Computed values

Experimentally, BN (cubic, F-43m) has an electron affinity of -0.3 eV. Calculations on BN(1 1 0) surface in F-43m, no. 216 (10.2 Å film) with vdW-DF-cx yield an electron affinity of 4.25 eV. With LDA, we obtain for SnCdNa2Te4(1 0 0) surface in I-42m, no. 121 (12.3 Å film) an electron affinity of 4.94 eV.